DFT results

r²SCAN+rVV10 run on C₅H₆AgClN₂O₄ (P1̄, triclinic) finished: second-order elastic constant C45 = 1.1 GPa, second-order elastic constant C46 = 0.9 GPa, second-order elastic constant C56 = 1.4 GPa
r²SCAN+rVV10 run on Mg₂Sn₂AsP₃ (C2, monoclinic) finished: second-order elastic constant C11 = 99.4 GPa, second-order elastic constant C12 = 50.3 GPa, second-order elastic constant C13 = 36.4 GPa, second-order elastic constant C22 = 84.3 GPa, second-order elastic constant C23 = 49.3 GPa, second-order elastic constant C33 = 101 GPa